When thenardite-type cadmium orthosilicate is calculated with HSE06, the theoretical energy band gap is 3.25 eV.

When BeB2O4 [P31, no. 144] is calculated with HSE06, the theoretical energy band gap is 9.61 eV.

When Rh3Er2Si [R-3m, no. 166] is calculated with r2SCAN (remark: 4f levels left out), the theoretical energy band gap is 0.00 eV.

We ran HSEsol on Cs2SbICl5 [P4/mmm, no. 123] and found that its theoretical energy band gap is 0.88 eV.

We ran r²SCAN+rVV10 on Pd5Cl14 [C2/m, no. 12] and found that its theoretical energy band gap is 0.08 eV.

When Mn3CoMg2O8 [C2/m, no. 12] is calculated with r2SCAN, the theoretical energy band gap is 0.23 eV.

When Bi2GeTeO8 [P-1] is calculated with HSE06, the theoretical energy band gap is 4.11 eV.

When CrRbTe3 [P63/mmc, no. 194] is calculated with PBE, the theoretical energy band gap is 0.00 eV.